Computed values

When the cesium iron fluoride CsFeF6 (R-3m, No. 166) is calculated with HSE06, the magnetic moment is 0.38 μ_B/atom.
We ran LDA on C11H15AgCl2N2O2 (P1, No. 1) (remark: doubtful: it includes the strain energy of another functional's geometry) and found that its ΔEf is -0.29 eV/atom.
We ran MS2 on the tin telluride SnTe3 (P4/nmm, No. 129) (using the PbTe3 cell parameters) (remark: doubtful) and found that its DOS within ~0.2 eV of EF is 0.484 states/eV per atom.
We ran PBEsol on CoAsO4 (Pnc2, No. 30) (remark: doubtful: the gap is so narrow that the bands may be inverted) and found that its CBM effective mass is 1.22 m_0.
When Co3Ni3Cu2 (Pmn21) is calculated with PBEsol, the V/N is 10.6 Å^3/atom.
When Mn3Pd11 (C2/m) is calculated with PBEsol, the ρ_calc is 10.98 g/cm^3, the average nearest-neighbor distance is 2.711 Å, the lattice parameter a is 8.589 Å, the cell parameter along the b axis is 3.900 Å, the c-axis lattice parameter is 12.19 Å and the conventional unit cell angle β is 98.36 °.
We ran PBEsol on Pd5SnPb intermetallic (P4/mmm, No. 123) and found that its ΔEf is -0.38 eV/atom.
We ran rev-vdW-DF2 on ordered ZrTaSe3.5Te0.5 (Pm, No. 6) and found that its V/N is 24.0 Å^3/atom.